First-principles data

We ran WC on Ba_K (8-fold site) in K2P3 (potassium phosphide) (Fddd) (1 in 16) (remark: doubtful: it includes the strain energy of another functional's geometry) and found that its substitutional energy is -0.7 eV.
When BaEuTi2O5 (barium europium titanium oxide) (I4mm) is calculated with MACE-MPA-0 (machine-learned potential), the ΔE_f is -3.0 eV/atom.
When v_Sb^× (site 1 of 8) in In3GaAl4Sb8 (indium gallium aluminum antimonide) (Pm) (32-atom cell, from the pure elements) is calculated with PET-MAD-S 1.6 (machine-learned potential), the E_form is 2.5 eV.
When the (11-20) face of PdAuBi6 intermetallic (R-3) (3.5 Å film) is calculated with r2SCAN, the γ_surf is 0.4 J m-2.
We ran r2SCAN on v_Cr^× in LaZr2CrN4 (lanthanum zirconium chromium nitride) (P21/m) (32-atom cell, from the pure elements) and found that its E_form is -0.3 eV.
When Ru6Ta3Mo3Ni4 intermetallic (Fmm2) is calculated with r2SCAN, the density of states N(E) averaged over approximately E_F ± 0.4 eV is 0.879 states/eV per atom and the ΔE_mix vs. P4mm Ru3Mo3Ni2 and P4mm Ru3Ta3Ni2 is -27.62 meV/atom.
We ran HSE06 on YPtSi (yttrium platinum silicide) (Pnma) and found that its density of states N(E) averaged over approximately E_F ± 0.4 eV is 0.311 states/eV per atom.
We ran r2SCAN+D4 on Cu5Al2Si (copper aluminum silicide) (I4/mmm) and found that its volume is 12 Å^3/atom.
When Mo substituting for V in CsVCl6 (F-43m) (1 in 4) is calculated with PBEsol, the substitutional energy is 0.8 eV.
When CuGaOS(001) (P21/c) (5.9 Å film) is calculated with r2SCAN+SOC, the computed band gap is 2.3 eV.
When YIrO5 (C2/c) is calculated with HSE06, the density of states N(E) averaged over approximately E_F ± 0.4 eV is 0.065 states/eV per atom.
When the (11-20) surface of Zr4GeC2S (P-6m2) (5.0 Å film) is calculated with r2SCAN, the density of states N(E) averaged over approximately E_F ± 0.2 eV is 0.502 states/eV per atom.
When GaAl2C (gallium aluminum carbide) (P63/mmc) is calculated with PBEsol, the bulk elastic modulus is 110 GPa.
When Y3Pd3Zn2Cd (Amm2) is calculated with HSE06, the density of states N(E) averaged over approximately E_F ± 0.4 eV is 0.536 states/eV per atom.
When S_As in La2PdZnAs2O2 (P-4m2) (1 in 8) is calculated with optB88-vdW (remark: doubtful: it includes the strain energy of another functional's geometry), the substitutional energy is -1.3 eV.
We ran LDA on delafossite YCuO2(10-10) (R-3m) (6.1 Å film) and found that its E_vac − E_F is 4.9 eV.